First-principles data

compound  space group  case  functional  result
CdScInO₄(112̄0)  #160  t_film = 3.5 Å  SevenNet-l3i5 (machine-learned potential)  surface energy 0.8 J/m^2
TaTi3Si4  Pmmm  neutral Ta vacancy, 32-atom cell, from the pure elements  PET-OMAD-S (machine-learned potential)  formation energy 1.3 eV
Mg₅ZnO₆  #12  N on the O site (next to 5 Mg and 1 Zn), 1/12 substitution  DFT-PBE  energy of substitution 5.5 eV
marcasite-type RuSb₂  -  neutral Sb interstitial, supercell size: 24 atoms  DFT-PBE  maximum change in position of a host atom 1.186 angstrom